DFT results

PET-OMat-S (machine-learned potential) predicts that indium scandium aluminum nitride (InScAl2N4) in R-3m has a bulk modulus of 203 GPa.